DFT results

## α-quartz SiO2(10-10) with 7.6 vicinal SiOH/nm², band of the O-H stretch of hydrogen-bonded OH bonded to Hf and Si (the higher in wavenumber of 2 such; one mode per cell) at the reacting site after the step O-H* + HfCl4 → O-HfCl3* + HCl, in-plane cell area of 1.3 nm²
r²SCAN+rVV10 results
remark: not checked against measurements; the product may have lower forms
IR band intensity per simulation cell (electric field along the surface normal): 100 km/mol